First-principles data

* rhodium silicide(102) (Pnma, orthorhombic), outer planes as cut: Si/Rh/Si/RhSi at depths of 0.0/0.3/0.4/0.8 Å, axes: 5.6 × 3.1 × 6.4 Å: r2SCAN+rVV10//rev-vdW-DF2 (remark: not checked against measurements) specific surface energy (at mid-range chemical potentials) 2.43 J/m2
* (111) surface of copper, initially bare, with 18.2 hydrogen atoms added per square nanometer, recoil ejection of H from the surface, single trajectory, topmost H bonded to 3 Cu atoms of the slab and given 2.491 eV of kinetic energy along the outward normal, 0.66 nm² supercell, T = 0 K: r2SCAN molecular dynamics ΔE_pot(t = 2.55 fs) 0.54 eV, ΔE_pot(t = 5.75 fs) 1.54 eV, ΔE_pot(t = 10.77 fs) 2.12 eV, ΔE_pot(t = 16.95 fs) 2.26 eV
* the gas-phase dissociative electron attachment e⁻ + SiHEt3 → SiEt3 + H⁻: CCSD(T)//ωB97X-D3(BJ) (remark: not checked against measurements) thermochemical reaction threshold ΔE(0 K) 3.28 eV
* gaseous P(SiH3)3, name: tris(silyl)phosphine: r2SCAN-D4//ωB97X-D3(BJ) (remark: not checked against measurements; the ion is at best metastable) electron affinity E(optimized neutral) − E(optimized anion) 0.11 eV, vertical detachment energy (VDE) of the anion 1.60 eV
* ordered Hf₀.₅Zr₀.₅O₂ (Pc, monoclinic), S substitutional on O, ordered alloy, ground-state structure in each charge state: r²SCAN (remark: not checked against measurements) (+2/0) transition level above the valence band 1.14 eV, pressure dependence of the (+2/0) level above EV, d(ET − EV)/dP -14 meV/GPa, shift per unit pressure of the (+2/0) trap depth measured from the conduction band edge, EC − ET 27 meV/GPa
* wurtzite-type Al₀.₇₅Sc₀.₂₅N substituted with zinc on 12.5% of the cation sites and compensating nitrogen vacancies on 4.17% of the nitrogen sites, zero stress, one Al₃₀Sc₁₂Zn₆N₄₆ SQS supercell, coherent switching path through the planar layered-hexagonal structure: r2SCAN+rVV10 (remark: not checked against measurements) ferroelectric switching barrier 80.4 meV per formula unit, energy of the switched state relative to the initial state, with the dopant sites unchanged 4.0 meV per formula unit
* gas-phase dissociative electron attachment e⁻ + ZnEt(NH2) → Zn(NH2) + C2H5⁻: r2SCAN-D4//ωB97X-D3(BJ) (remark: not checked against measurements) thermochemical reaction threshold ΔE(0 K) 3.17 eV
* gas-phase ligand-exchange reaction MoOCl₄ + Zn(C₂H₅)₂ → MoO(C₂H₅)Cl₃ + Zn(C₂H₅)Cl: PBE0-D3(BJ)//ωB97X-D3(BJ) (remark: not checked against measurements) ΔHr(T = 298 K) -91.6 kJ mol⁻¹
* gaseous W(SiMe3)F5⁻, doublet, anion of: pentafluoro(trimethylsilyl)tungsten: ωB97X-D3(BJ) zero-point vibrational energy 3.319 eV
* P segregant at the O-terminated Rh(111)/SiO₂(0001) coincidence interface (SiO₂ as α-quartz), solute on the most open Rh site, one per 0.81 nm², 13:4 cell match, 13.9° rotation, SiO₂ strain -1.5% and -1.5%: r²SCAN (remark: not checked against measurements; an idealized interface, with no sites tried inside the SiO2; a lower, rearranged form isn't counted) segregation energy ΔE_seg from a bulk Rh substitutional site (negative if bound) -1.37 eV
* fluorite-type nickel disilicide, Mg substitutional on Ni: RPBE (remark: not checked against measurements) Ω_rel 18.5 Å3, slope of the defect formation energy versus biaxial strain in the (001) plane (tensile positive) -93 meV/%, ∂E_form/∂ε for [100] uniaxial loading with free lateral relaxation, tensile strain positive -27 meV/%
* baddeleyite-type hafnium oxide, Cu substitutional on Hf, charge +1, spin 1, about C1 symmetry, nucleus: Cu with 4 O at 1.80 to 1.84 Å, part of the defect, 1.84 Å from the atom with the most spin: PBEsol on HSE06 geometries (remark: not checked against measurements; a lower, rearranged state exists; the ground state is unsure) ⁶³Cu quadrupole coupling constant CQ 69.3 MHz